Simulation summary

Q: What does r2SCAN+rVV10 give for a neutral Rh monovacancy (V_{Rh}) in TiRhAl5 (P4/mmm) (calculated in a cell of 28 atoms)?
A: The density of states within about 0.4 eV of the Fermi energy is 0.402 states/eV per atom.

Task: estimate the OFR2 result for copper molybdate-III (remark: not the ground state).
Answer: density of states within about 0.4 eV of the Fermi energy 0.127 states/eV per atom, spin polarization around the Fermi energy -4.60 % and highest spin moment of any atom 0.605 μB